{"formula": "amorphous Si64H27N9 at 2.093 g/cm³", "xc": "r²SCAN+rVV10", "remark": "a learned potential made the glass", "Young's modulus [GPa]": 81.7, "mean coordination": 3.87, "mean bond length [Å]": 2.233, "formation energy [eV/atom]": 0.0343, "pressure [GPa]": 1.0}
{"formula": "silicon-nitrogen-hydrogen glass (47 at.% Si, 18 at.% N and 35 at.% H, mass density 2.247 g cm⁻³)", "xc": "r2SCAN", "remark": "a learned potential made the glass", "static dielectric constant": 9.76}
{"formula": "Hf0.52Zr0.31Ta0.17O2.08 glass", "xc": "r²SCAN+rVV10", "remark": "a learned potential made the glass", "density [g/cm³]": 7.961, "Young's modulus [GPa]": 139, "mean coordination of the cations": 6.38, "mean bond length [Å]": 2.095, "formation energy [eV/atom]": -3.57}
{"formula": "amorphous Zn80In10Sn10 oxide", "xc": "r2SCAN", "remark": "a learned potential made the glass", "static dielectric constant": 12.6}
{"formula": "Si0.54Ba0.34P0.12O1.72 glass", "xc": "r2SCAN", "remark": "a learned potential made the glass", "static dielectric constant": 8.53}
{"formula": "Al0.76Hf0.12Si0.12O1.62 glass", "xc": "r2SCAN", "remark": "a learned potential made the glass", "static dielectric constant": 9.24}
{"formula": "Ga0.36Sn0.24In0.2Zn0.2O1.52 glass", "xc": "r²SCAN with HSE06's shift", "remark": "a learned potential made the glass", "refractive index at 633 nm": 2.015}
{"formula": "Se0.54Ge0.3Sb0.16 glass", "xc": "r²SCAN+rVV10", "remark": "a learned potential made the glass", "density [g/cm³]": 4.893, "Young's modulus [GPa]": 24.5, "mean coordination": 2.79, "mean bond length [Å]": 2.522, "formation energy [eV/atom]": -0.143}